Calculated properties

At the rev-vdW-DF2 level, CH3NH adsorbed on Al-terminated D023-ZrAl3(110) shows a shortest N-Al distance (adsorbate N, surface Al) of 1.99 Å, an intra-adsorbate C–H bond length of 1.10 Å, an intra-adsorbate C–N bond length of 1.49 Å and an intra-adsorbate N–H bond length of 1.03 Å.